DFT results

Crystal	System	Functional	Remark	Si(attacked)–Cl(molecule) distance [Å]
amorphous SiO₂ (OH/Si = 1/6, modeled as Si₃₆O₇₅H₆)	reaction Si-OH + HCl → Si-Cl + H2O of one molecule with one Si-OH bond, at one 1.61 Å bond picked for a low transition state, with the attacked Si bonded to 4 O, and the leaving O to 1 H and 1 Si at an angle of 125° to the bond, in the product	r2SCAN+rVV10	the glass is a bond-switching model	2.01